First-principles data

Task: estimate the r2SCAN+rVV10 result for cubic InP(100) on an orthorhombic BaGeO₃(001) substrate.
Answer: ideal work of separation (W_sep) 0.761 J m⁻², smallest cross-interface atomic separation 2.17 Å and interfacial dipole shift 1.56 eV

Task: estimate the r2SCAN+rVV10 result for bcc Na(110) on a hexagonal SrAg₅(11-21) substrate.
Answer: ideal work of separation (W_sep) 1.04 J m⁻², smallest cross-interface atomic separation 2.97 Å and work function difference (Na minus SrAg₅) -0.640 eV

Q: What does r2SCAN+rVV10 give for hexagonal GaS(0001) on a cubic InAs(110) substrate?
A: The ideal work of separation (W_sep) is 0.202 J m⁻², the smallest cross-interface atomic separation is 3.51 Å and the interfacial dipole shift is -0.0780 eV.

Task: estimate the r2SCAN+rVV10 result for antifluorite Li₂O(111) on a monoclinic ScAl₃N₄(010) [wurtzite (11-20)] substrate.
Answer: ideal work of separation (W_sep) 1.26 J m⁻², smallest cross-interface atomic separation 1.80 Å and interfacial dipole shift -1.61 eV

Q: What does r2SCAN+rVV10 give for orthorhombic NdRhO₃(001) on a cubic Si(100) substrate, coincidence cell 2?
A: The ideal work of separation (W_sep) is 2.97 J m⁻², the smallest cross-interface atomic separation is 1.67 Å and the interfacial dipole shift is -0.396 eV.

Q: What does r2SCAN+rVV10 give for tetragonal Ir₃Si(001) on a rhombohedral Sb₂Te₃(0001) substrate (remark: this method failed a lab check: work of separation)?
A: The ideal work of separation (W_sep) is 2.08 J m⁻².

Task: estimate the r2SCAN+rVV10 result for bcc Nb(100) on an antiperovskite Sr₃BiN(100) substrate (remark: this method failed a lab check: work of separation).
Answer: ideal work of separation (W_sep) 1.60 J m⁻²

Q: What does r2SCAN+rVV10 give for Pm-3m HoRh(110) on P6/mmm YB2(10-11)?
A: The ideal work of separation (W_sep) is 3.00 J m⁻², the smallest cross-interface atomic separation is 2.64 Å and the work function difference (HoRh minus YB₂) is 0.473 eV.

Task: estimate the r2SCAN+rVV10 result for CaFe2O4-type SrIn₂O₄(001) on a rhombohedral AgScO₂(01-12) substrate.
Answer: ideal work of separation (W_sep) 1.23 J m⁻², smallest cross-interface atomic separation 2.06 Å and interfacial dipole shift -0.0696 eV

Task: estimate the r2SCAN+rVV10 result for rhombohedral AlF₃(01-12) on a tetragonal HfO₂(100) substrate.
Answer: ideal work of separation (W_sep) 0.588 J m⁻², smallest cross-interface atomic separation 2.18 Å and interfacial dipole shift -0.638 eV

Q: What does r2SCAN+rVV10 give for hexagonal MnAs(10-10) on a bcc Mo(110) substrate?
A: The ideal work of separation (W_sep) is 3.11 J m⁻², the smallest cross-interface atomic separation is 2.50 Å and the work function difference (MnAs minus Mo) is 0.255 eV.

Task: estimate the r2SCAN+rVV10 result for R-3m Y2C(10-14) on Fm-3m CdO(100) (remark: this method failed a lab check: work of separation).
Answer: ideal work of separation (W_sep) 2.03 J m⁻²

Q: What does r2SCAN+rVV10 give for hexagonal Mg(0001) on a tetragonal TaP(103) substrate?
A: The ideal work of separation (W_sep) is 1.69 J m⁻², the smallest cross-interface atomic separation is 2.46 Å and the work function difference (Mg minus TaP) is -1.11 eV.

Task: estimate the r2SCAN+rVV10 result for L21 Co₂FeAl(110) on a fcc Pt(110) substrate.
Answer: ideal work of separation (W_sep) 4.90 J m⁻², smallest cross-interface atomic separation 2.47 Å and work function difference (Co₂FeAl minus Pt) -0.571 eV

Q: What does r2SCAN+rVV10 give for orthorhombic ScSi(010) on a cubic LaPt₂(110) substrate?
A: The ideal work of separation (W_sep) is 3.03 J m⁻², the smallest cross-interface atomic separation is 2.35 Å and the work function difference (ScSi minus LaPt₂) is -0.773 eV.

Q: What does r2SCAN+rVV10 give for trigonal Te(10-10) on an orthorhombic Rh₂O₃(010) substrate?
A: The ideal work of separation (W_sep) is 1.37 J m⁻², the smallest cross-interface atomic separation is 2.16 Å and the interfacial dipole shift is -1.33 eV.